DFT results

rev-vdW-DF2//r2SCAN+rVV10 run on clean AlN(0001)-2×2 with Al adatoms, neutral P atom on N's site, 1.00 nm² cell (remark: r2SCAN+rVV10 missed its lab check; includes a rearrangement of the surface) finished: segregation energy from the sixth atomic layer to the fourth atomic layer (negative if favourable) = -0.57 eV